DFT results

Compound, Case, Method, Remark, Result
"SiO2(101) (α-cristobalite, 4.9 single silanols/nm²)", "reaction O-Ta(NMe2)4* + NH2 → O-Ta(NMe2)3(NMeCH2)* + NH3 (hydrogen abstraction by a radical; following O-H* + Ta(NMe2)5 → O-Ta(NMe2)4* + HNMe2; the grafted Ta is bonded to one O of the surface), calculated in a cell of 1.63 square nanometers", RPBE//r2SCAN+rVV10, not checked against measurements; no other adsorption site was searched, binding energy of the reactant to the surface (negative if bound) -0.03 eV
Ge(100)-p(2×2) with tilted dimers and no adsorbates, "reaction AlCl3 → AlCl2* + Cl* (dissociative adsorption), cell cross-section 1.28 nm² parallel to the surface", HSE06-D3(BJ)//r2SCAN+rVV10, not checked against measurements, "E_ads of the unreacted molecule (negative = bound) -1.95 eV; reaction energy ΔE, separated reactants → product -1.51 eV; energy of reaction from isolated reactants to product, at the best site identified -1.57 eV"